Computed values

* NaCa2Si3O8(OH) (space group No. 2), electron transport: HSE06+SOC thermoelectric power (TEP) at room temperature with doping of 1e+18 per cubic centimetre -397 μV/K, thermoelectric power (TEP) at room temperature with doping of 1e+19 per cubic centimetre -207 μV/K, thermoelectric power (TEP) at room temperature with doping of 1e+20 per cubic centimetre -65 μV/K
* PtP2O7 (space group P21/c), holes: r2SCAN+SOC thermoelectric power (TEP) at room temperature with doping of 1e+18 per cubic centimetre 639 μV/K, thermoelectric power (TEP) at room temperature with doping of 1e+19 per cubic centimetre 441 μV/K, thermoelectric power (TEP) at room temperature with doping of 1e+20 per cubic centimetre 248 μV/K, thermoelectric power (TEP) at room temperature with doping of 1e+21 per cubic centimetre 81 μV/K